Simulation summary

TASK gives N_O near the Al<sub>2</sub>O<sub>3</sub>/Al<sub>0.25</sub>Ga<sub>0.75</sub>N(0001) interface (depth 0.7 Å in the amorphous Al<sub>2</sub>O<sub>3</sub> from interface 1 (Ga-polar (0001) Al<sub>0.25</sub>Ga<sub>0.75</sub>N/a-Al<sub>2</sub>O<sub>3</sub>), site with 2 Al and 1 Ga neighbours) (remark: one site in one model; one charge is only metastable; the glass itself may hold the carrier; the same calculation in HSE06 missed its lab check) a transition level above valence band of Al0.25Ga0.75N (+3/+2) of -0.38 eV and a transition level above valence band of Al0.25Ga0.75N (+2/+1) of -0.03 eV. hybrid DFT (HSE06) gives O_i near the SiO<sub>2</sub>/Al<sub>0.25</sub>Ga<sub>0.75</sub>N interface, both polar faces of Al<sub>0.25</sub>Ga<sub>0.75</sub>N (5.1 Å into the Al0.25Ga0.75N from interface 2, the N face, (000-1), of Al0.25Ga0.75N against SiO2, bonded to 2 Al + 2 Ga at charge +2, bonded to 3 Al at charge -2) (remark: one site in one model; a metastable level; not converged with the cell's size; this method missed its lab check) a transition level above valence band of Al0.25Ga0.75N (-1/-2) of 2.12 eV, a transition level below conduction band of Al0.25Ga0.75N (-1/-2) of 1.60 eV, a transition level above valence band of amorphous SiO2 (-1/-2) of 3.07 eV and a transition level below conduction band of amorphous SiO2 (-1/-2) of 4.41 eV. hybrid DFT (HSE06) predicts that an Al vacancy near the interface of Si3N4 on the polar faces of Al0.25Ga0.75N (3.2 Å into the Al0.25Ga0.75N from interface 1, the metal face, (0001), of Al0.25Ga0.75N against Si3N4, at a site bonded to 4 N) (remark: one site in one model; a nearby site is lower; a lower state of another sort isn't counted; the defect moves or rebonds away from this site; this method missed its lab check) has a transition level above valence band of Al0.25Ga0.75N (-2/-3) of 2.27 eV, a transition level below conduction band of Al0.25Ga0.75N (-2/-3) of 1.46 eV, a transition level above valence band of amorphous Si3N4 (-2/-3) of 1.48 eV and a transition level below conduction band of amorphous Si3N4 (-2/-3) of 2.96 eV.